First-principles data

Formula & Theory & d$_{min}$ (film–substrate) [Å] & Interfacial dipole energy [eV] \\
\hline
I4$_1$/amd Mo$_2$N (100)/Cmcm AgCuS (010) stack & r2SCAN+rVV10 & 1.89 & -1.35 \\
P63/mmc Tc(10-11) on P63mc GaN(11-20) & r2SCAN+rVV10 & 1.99 & 0.428 \\